First-principles data

According to rev-vdW-DF2, the band of the N-H stretch of weakly hydrogen-bonded NH bonded to two Si (3 modes per cell) at the reacting site before the step N-H* + HfI4 → N-HfI3* + HI on NH2/NH-terminated β-Si3N4(0001) (6.0 NH2 nm⁻², 6.0 NH nm⁻²) (A_cell = 1.5 nm²) (remark: not checked against measurements) has an infrared intensity (per cell, field normal to the surface) of 38 km/mol.

According to r2SCAN, the rearranged defect that replaces one Ti with B in titanium disilicide (Cmcm) has a distance from the B defect atom to the nearest Si site of the perfect lattice of 0.45 Å.

At the HSE06 on r2SCAN geometries level, a Ga atom (bonded to 4 O; 3.66 Å from the defect) at an O vacancy (charge 0; the missing O was bonded to 2 Ga and 1 Zn; nearest metals Ga at 1.6 Å, Zn at 1.7 Å, Ga at 2.2 Å, Ga at 2.6 Å and In at 3.3 Å) in amorphous 1:4:1 indium-gallium-zinc oxide (remark: such values missed their lab check; a learned potential made the glass) shows a quadrupole coupling C_Q of ⁷¹Ga of 11.5 MHz.

According to r2SCAN+rVV10//rev-vdW-DF2, the dissociation of adsorbed RhH(PF3)4 into adsorbed Rh(PF3)4 and H on O-precovered Rh(111) (7.6 O atoms per nm²) (lateral cell area: 1.57 nm²) (remark: the same calculation in rev-vdW-DF2 missed its lab check on clean surfaces' barriers; the layer has a lower arrangement that the search missed; the search may have missed a lower arrangement of the layer; the slab's lower magnetic state isn't used) has an energy of the transition state relative to the gas-phase reactant of -0.14 eV.